Calculated properties

1. InGaTe₃ (Cmc2₁, #36), +1.5% uniaxial strain along [100]: HSE06+D3(BJ) (remark: without LO-TO splitting) ω_max(Γ) 243 cm-1
2. In₂GaP₃ (P3m1, #156): r2SCAN ΔE_f -0.39 eV per atom